Computed values

ordered Hf<sub>0.75</sub>Ti<sub>0.25</sub>As in P3m1, trigonal, Nb incorporated on the Ti sublattice (Nb<sub>Ti</sub>), 1/4 substitution | HSE06 | D(E) averaged from about 0.4 eV below to about 0.4 eV above E<sub>F</sub>: 0.274 states/eV per atom
InFeMn2N in P4/mmm, neutral Mn vacancy, 30-atom host supercell | PBEsol (remark: doubtful: it relaxed to a cell whose proportions differ from the given one's by over 8%) | D(E) averaged from about 0.4 eV below to about 0.4 eV above E<sub>F</sub>: 0.892 states/eV per atom | electron spin polarization in an energy window around E<sub>F</sub>: -12.98 % | net spin magnetic moment per cell: 17.43 μB | highest spin magnetic moment among all atomic sites: 1.659 μB
Mg<sub>4</sub>GaSn<sub>5</sub> (1 1 0) in P4/mmm, tetragonal, t<sub>film</sub> = 9.4 Å | PBEsol (remark: doubtful) | D(E) averaged from about 0.2 eV below to about 0.2 eV above E<sub>F</sub>: 0.344 states/eV per atom
Mg<sub>2</sub>Rh<sub>5</sub>CoB<sub>2</sub> in P4/mbm, tetragonal, neutral B-on-Rh antisite (B<sub>Rh</sub>) (14-fold site), pure-element reservoirs, 40-atom supercell | MACE-MPA-0 (machine-learned potential) | energy of formation: 1.69 eV